Crystal; Case; Functional; Remark; Mean length of the bonds involved in the stretch [Å]
α-cristobalite SiO2(101) with 2.4 OSiMe3 and 2.4 OH per nm²; "band of the symmetric C-H stretch of CH3 bonded to Si (the higher in wavenumber of 2 such; 2 modes per cell) at the reacting site after the step O-H* + HfCl4 → O-HfCl3* + HCl, 1.6 nm² cell"; rev-vdW-DF2; "one of several forms of this termination; the product may have lower forms"; 1.102